Simulation summary

crystal & symmetry & system & theory & calculated smallest direct gap [eV] & observed \\
\hline
rock-salt ZnO & Fm-3m, No. 225 & uniaxial [001] strain of -0.75% & DD-r2SCANH & 4.456 & unstrained ZnO (P63mc): band gap = 3.37 eV (300 K) \\
IrNaSe2 & R3m, No. 160 & - & GW (G0W0@r2SCAN) & 1.473 & - \\
TaLaBa2O6 & C2/m, No. 12 & biaxially strained by -1% in the (001) plane & MN12-SX & 5.303 & - \\
KScTe2 & R3m, No. 160 & - & evGW0@r2SCAN & 2.613 & - \\
ordered In0.8Al0.2As & I-4, No. 82 & - & DD-r2SCANH & 0.937 & - \\
Al2Mg2S3Te2 & P-3m1, No. 164 & - & DD-r2SCANH & 4.195 & - \\
Zr2HfSiO8 & I-42m, No. 121 & at 15 GPa & CAM-B3LYP & 9.659 & - \\
YAlO3 & Pnma & at 6 GPa & BEEF-vdW & 5.777 & - \\